Computed values

| Crystal | Case | Method | Remark | Result |
|---|---|---|---|---|
| hydroxylated rutile SnO₂(110) with 4.7 on-top OH and 4.7 bridging OH per square nanometre | reaction O-H* + TiCl4 → O-TiCl3* + HCl (first ligand exchange), surface cell area 1.29 nm² | RPBE//r²SCAN+rVV10 | not checked against measurements; includes a rearrangement after desorption; sensitive to the slab's thickness | E_des of the gaseous product -0.31 eV |
| fluorinated monoclinic HfO2(-111), with 18.3 F per nm² | ligand transfer F* + CH3COOH → CH3COO* + HF, which hands CH3COO to a top Hf atom (originally bonded to 5 F and 3 O), 1.31 nm² cell | r²SCAN+rVV10 | not checked against measurements; includes a rearrangement after desorption; other bonds change too; the ligand ends on another atom; the starting site has a lower form; the surface is metastable, as it has a lower form | desorption energy (E_des) of the gas-phase product 0.04 eV |